Q: What does r²SCAN molecular dynamics give for the recoil ejection of F from the surface of Si(111), with one H on each top Si atom, then modified (H replaced by F: 5.2 per nm²) (kick along the outward normal to the F atom, which has 1 F-Si bond to the surface and is outermost, 1.15 nm² cell at 0 K, one trajectory after a recoil of 6.702 eV)?
A: The upward displacement of the F atom at 6.86 fs is 0.53 Å, the upward displacement of the F atom at 15.21 fs is 1.06 Å, the upward displacement of the F atom at 24.21 fs is 1.50 Å, the upward displacement of the F atom at 37.71 fs is 2.02 Å, the upward displacement of the F atom at 54.21 fs is 2.54 Å and the upward displacement of the F atom at 72.21 fs is 3.02 Å.